Calculated properties

L12 TaCo₃ [Pm3̄m], Sn_Co, 1/24 substitution | vdW-DF-cx (remark: doubtful: it includes the strain energy of another functional's geometry) | substitution energy: 0.97 eV
tetragonal La-Hf-Pd compound LaHf₂Pd₉ [P4/mmm], vanadium dopant on a hafnium site, 1/4 substitution | r²SCAN (remark: doubtful) | substitution energy: 2.62 eV
tetragonal Co-Ag-Al compound Co₄AgAl₅ [P4/mmm], (110) facet, film thickness 4.0 Å | SG4 | work function φ: 4.68 eV
trigonal ordered Mg₀.₂₅Zn₀.₇₅Te [P3m1], (112̄0) facet, film thickness 6.5 Å | LDA (remark: doubtful: it includes the strain energy of another functional's geometry) | E_surf: 0.41 J m-2
HfTiS4 [C2/m], sheet, 1 layer | r2SCAN+D3(BJ) | VBM depth below vacuum: 6.40 eV
orthorhombic cesium potassium rubidium sulfide (Cs₃K₂RbS₆) [Imm2] | MACE-MPA-0 (machine-learned potential) (remark: doubtful: it relaxed to a cell whose proportions differ from the given one's by over 8%) | bulk modulus B: 15 GPa
Zn4Al, (10-11) film, about 10 Å thick ({733} on the underlying cubic axes), with Li for the outermost Zn | r²SCAN | work function φ: 3.48 eV
cubic Ti-Ir-Pd-Cu compound TiIrPdCu [F4̄3m] | GGA-PBEsol | lowest ω_opt(Γ) (< 0 if imaginary): 150.7 cm^-1